Calculated properties

According to DFT-PBEsol, the band of the twist of SiH2 bonded to two Si (mixed with the rock of SiH3 bonded to Si; one mode per cell) at the reacting site after the step Si2H6(g) → Si2H5* + H* (at two neighbouring top atoms (bare Si and bare Si)) on Si(111) covered with hydrogen except at the reacting site (simulation cell of 1.2 nm²) (remark: not checked against measurements; the product may have lower forms; rough, from few k-points) has an infrared intensity (per cell, summed over both in-plane directions) of 6.4 km/mol.
At the binary-encounter-Bethe (BEB) theory on G0W0 levels//ωB97X-D3(BJ) level, gaseous Ti(OiPr) (name: isopropoxotitanium) (remark: not checked against measurements; a ground state's spin is unsure) shows a total electron-impact ionization cross section at 8 eV of 0.596 Å², a total electron-impact ionization cross section at 10 eV of 1.40 Å², a total electron-impact ionization cross section at 12 eV of 2.42 Å², a total electron-impact ionization cross section at 15 eV of 4.22 Å², a total electron-impact ionization cross section at 20 eV of 7.57 Å² and a total electron-impact ionization cross section at 30 eV of 12.0 Å².
At the rev-vdW-DF2 level, a 2-atom Pt cluster on hydroxylated monoclinic HfO2(-111), with 2.3 terminal OH and 2.3 bridging OH per nm² (lowest form found, unreacted with the surface) (remark: the same calculation in r2SCAN+rVV10 missed its lab check; rests on an intact structure that is metastable against reacting with the surface; the program warned about an electronic state) shows a binding energy per atom against free atoms (positive if bound) of 3.37 eV.
According to RPBE//r2SCAN+rVV10, the reaction 1/2 N2(g) → N(surface) on initially bare Al(100), after adsorbing 18.9 N per nm² (1.27 nm² cell) (remark: r2SCAN+rVV10 missed its lab check; a rebuilt layer, which a real surface needn't reach) has a mean reaction energy (from zero up to this coverage) of -1.71 eV and a mean reaction energy (from 12.6 per nm² up to this coverage) of -1.88 eV.
According to DFT (r2SCAN), a native boron interstitial (Bᵢ) in cubic BN (charge -1, Cs but nearly C2v symmetry, local vibrational mode: the highest of 3, mainly a stretch of N-B) has an isotope shift of the harmonic wavenumber (¹⁰B in place of ¹¹B at the defect's B) of 43.2 cm-1 and an isotope shift of the harmonic wavenumber (¹⁵N in place of ¹⁴N at an N 1.32 Å from the defect's B) of -25.6 cm-1.
At the ωB97X-D3(BJ) level, the transition state of the gas-phase reaction MoH2Cp2 + Si(NH2)4 → MoH(NHSi(NH2)3)Cp2 + H2 (singlet path; second reactant: a molecular model of an amino group; surface modeled: silicon nitride) shows a Mo-H distance (breaking bond) of 2.44 Å, a Mo-H Mayer bond order (breaking bond) of 0.79, a H-N distance (breaking bond) of 1.07 Å, a H-N Mayer bond order (breaking bond) of 0.76, a Mo-N distance (forming bond) of 2.22 Å and a Mo-N Mayer bond order (forming bond) of 0.47.
At the RPBE ΔSCF on r2SCAN+rVV10 geometries level, a surface Cu atom (bonded to 9 Cu, and to S of the adsorbate; 0.1 Å above the adsorbate-free surface's top heavy atom; one of 2 alike) beside intact adsorbed Me2S2 on bare Cu(111) (coverage 1.14 per nm²) (remark: its lab check passed, but had no case like this; at best metastable, as a reacted form is lower) shows a core-level Cu 2p3/2 binding energy (from the Fermi level, calibrated to one measured line) of 932.86 eV and a core-level Cu 2p3/2 binding-energy shift (relative to the substrate's own line) of 0.05 eV.
According to harmonic transition-state theory on optB88-vdW//rev-vdW-DF2, the surface reaction Si₃H₈* → SiH₃SiHSiH₃* + H* on CsCl-type RuSi (110), Ru/Si-terminated, carrying 12.3 O per nm² beforehand (A = 0.97 nm²) (remark: the same calculation in rev-vdW-DF2 missed its lab check on clean surfaces' barriers; the surface itself rearranges; an adsorbed state may be short-lived; the layer rearranges into a lower form than its reference; the layer has a lower arrangement that the search missed; the barrier may be too high, as the path starts above the reactants' lowest state; counts from the reactant's rearranged layer; the top may be too high, as its layer is in a higher form than the reactant's; the search may have missed a lower arrangement of the layer; may include a further rebuilding of the surface; a lower path, on which other bonds change too, may exist) has a log10 of the backward rate constant in s⁻¹ (300 °C, per site at unit coverages) of 4.7.
According to DD-PBE0, oxygen interstitial (O_i) in a-In-Ga-Zn-O with In:Ga:Zn = 2:1:2 (at a site where it rests at charge 0 as a peroxide ion, with O bonded to Ga at 1.97 Å, In at 2.24 Å, and O bonded to Zn at 1.98 Å, Zn at 2.00 Å, Zn at 2.43 Å) (remark: a learned potential made the glass; not checked against measurements, and a related check on crystals missed; a single hole may be bound too weakly; one site in one model; a lower form exists; includes a lasting rearrangement of the glass) has an effective correlation energy U of -0.86 eV.
According to HSE06 on r2SCAN geometries, an In atom (bonded to 5 O at 2.06 to 2.22 Å) in amorphous oxide of In and Ga in the atomic ratio 1:2 (pristine, quenched model 5) (remark: such values missed their lab check, which had only other elements; a learned potential made the glass; the sign means little, as η is near 1) has a quadrupole coupling C_Q of ¹¹⁵In of -142 MHz.
At the r2SCAN on r2SCAN+rVV10 geometries level, the reaction Si-O + NH3 → Si-NH2 + H-O of one molecule with one Si-O bond in amorphous Y2Si2O7 (at one 1.65 Å bond picked for a low product, with the attacked Si bonded to 4 O, and the leaving O to 1 Si and 2 Y at angles of 92° and 122° to the bond) (remark: not checked against measurements; a learned potential made the glass; other bonds change too; the search is unsure in glasses with a metal) shows an energy of the molecule beside the bond before it reacts (relative to the free gas and the empty glass) of 1.50 eV.
At the DFT-PBEsol level, a substitutional tungsten atom (W_C) in cubic diamond (C) (-1 charge state with 1 unpaired e⁻) (remark: rough, as its electronic state depends on the k-points; rough, as its distortion may be an artifact of one k-point) shows a distance from W to C (the nearest C) of 1.84 Å, a distance from W to C (the 2nd nearest C) of 1.86 Å and a distance from W to C (the 3rd to 4th nearest C) of 1.88 Å.
According to PBEsol on HSE06 geometries, a beryllium substitutional on gallium complexed with a beryllium substitutional on gallium (Be_Ga–Be_Ga) in GaN (charge -1, spin 1/2, about Cs symmetry, nucleus: Be with 4 N at 1.77 to 1.83 Å, part of the defect, 1.77 Å from the atom with the most spin) has an isotropic ⁹Be hyperfine coupling a of 3.23 MHz, an axial ⁹Be hyperfine coupling b (A∥ = a + 2b) of -0.86 MHz, a quadrupole coupling eQVzz/h of ⁹Be of 0.26 MHz and a net spin on the atom (in its Voronoi cell) of -0.003 electrons.
At the HSE06 on r2SCAN geometries level, an O atom (bonded to 3 In and 1 Ga; 3.77 Å from the defect) at interstitial H (charge -1; as H on metal; nearest metals Ga at 1.7 Å, In at 1.9 Å, Ga at 2.9 Å, Ga at 3.0 Å and In at 3.5 Å) in amorphous oxide of In and Ga in the atomic ratio 1:1 (remark: such values missed their lab check; a learned potential made the glass; usually not the lowest form at this charge) shows a quadrupole coupling C_Q of ¹⁷O of 2.48 MHz.
At the ωB97M-V/SMD//B3LYP-D4 level, InF₂(H₂O)-OIn(OH)₂(H₂O)(aq) (dash indicates the target bond, before onset of attack) shows a In-O Wiberg bond order (bond to the leaving group) of 0.42, an intrinsic atomic orbital charge on the central In of 1.76 e, an intrinsic atomic orbital charge on the leaving O of -0.90 e, a HOMO energy of -10.895 eV and a LUMO energy (may be a diffuse state) of -0.275 eV.
At the r2SCAN ΔSCF on HSE06 geometries level, a Si atom (bonded to 1 N at 1.78 Å and 3 Si at 2.36 to 2.55 Å; 2.5 Å from the defect's centre; 1.5 Å into the Si from the interface) at a Si vacancy (charge -1; spin moment 1 μB; 3.8 Å into the Si from the interface) in a stack of Si₃N₄ film on the Si(001) substrate (remark: atoms' shifts narrowly missed their lab check; one small model of the interface; the mean of any spin-split line; atoms move off their sites; the frozen core made Si's shifts 12% too large in test molecules) shows a core-level Si 2p binding-energy shift (relative to the mean line inside the Si without the defect) of 0.17 eV.
At the r2SCAN on HSE06 geometries level, Sb on Ge's site next to a vacancy of Ge in rutile GeO2 (space group P42/mnm) (charge -2, spin 1/2, about C1 symmetry, nucleus: O with 2 Ge at 1.77 to 1.78 Å, 2.94 Å from the atom with the most spin) shows a net spin on the atom (in its Voronoi cell) of 0.030 electrons.
At the DD-RSH-CAM level, Ir on Al's site in InAlP2 (space group P-4m2) shows a distance from the Ir atom to its nearest neighbour, P (charge -1) of 2.31 Å, a displacement of the Ir atom from the lattice site (charge -1) of 0.22 Å, a distance from the Ir atom to its nearest neighbour, P (charge -2) of 2.31 Å and a displacement of the Ir atom from the lattice site (charge -2) of 0.23 Å.
At the B3LYP-D4/C-PCM level, the second transition structure along the aqueous reaction pathway for water-induced Si–O scission in SiO₂ modeled as a SiF₃-OSiH₃ cluster (1 further explicit water, in pure water, associative path; at this point: 2 H transfers) shows a Si-O distance (bond to the leaving group) of 1.731 Å and a magnitude of the imaginary frequency of 129 cm-1.
According to B2GP-PLYP-D3(BJ)//ωB97X-D3(BJ), the gas-phase ion-pair formation e⁻ + SbH(iPr)2 → Sb(iPr)2⁺ + H⁻ + e⁻ (remark: not checked against measurements) has a thermochemical threshold energy at 0 K of 9.32 eV.
According to HISS, a nickel substitutional on zirconium (Ni_Zr) in monoclinic ZrO₂ (space group P2₁/c, monoclinic) (net magnetization 2 μB (q = +2), 1 μB (q = +1), metastable geometry for q = +1) (remark: the same atoms are lower as another defect; such values missed their lab check) has a vertical emission energy if radiative (electron capture at charge +2) of 3.87 eV.
According to hybrid DFT (HSE06), a tungsten substitutional on indium (W_In) in InGaZnO₄ (space group P2/m, monoclinic) (Ga and Zn ordered in rows, charge +1, spin 1, on the In site with 6 O at a mean 2.19 Å, about C2h symmetry, nucleus: O with 1 Ga at 1.95 Å and 3 In at 2.20 to 2.24 Å, 3.99 Å from the atom with the most spin, mean of 2 alike) (remark: sensitive to the k-mesh) has a principal ¹⁷O hyperfine value (smallest in size) of -3.05 MHz, a principal ¹⁷O hyperfine value (middle in size) of -4.08 MHz, a principal ¹⁷O hyperfine value (largest in size) of -4.39 MHz and a core-polarization part of the isotropic ¹⁷O hyperfine coupling of 0.54 MHz.
According to PW6B95-D3(BJ)//ωB97X-D3(BJ), Rh(acac) + HF → RhH(acac)F (oxidative addition, gas phase) (acac: acetylacetonate) (remark: the same calculation in ωB97M-V missed its lab check on transition metals' reaction enthalpies; a ground state's spin is unsure) has a reaction enthalpy at 298 K of -83.9 kJ/mol.
According to r2SCAN+rVV10, (0001)-oriented wurtzite Al₀.₆₇Sc₀.₃₃N between short-circuited titanium-terminated TiN(111) electrodes (8 cation planes thick, ordered alloy with zigzag chains of the rarer cation, rock-salt TiN strained to fit the film, single domain, with Y in place of all the outermost cations at its top interface, polarized away from the top interface, planes counted from the interface that the polarization points away from) (remark: not checked against measurements; the electrode is strained by up to 5.6%) has a mean cation Bader charge in cation plane 1 of 1.68 e, a mean cation Bader charge in cation plane 2 of 2.16 e, a mean cation Bader charge in cation plane 3 of 2.22 e, a mean cation Bader charge in cation plane 4 of 2.23 e, a mean cation Bader charge in cation plane 5 of 2.23 e and a mean cation Bader charge in cation plane 6 of 2.22 e.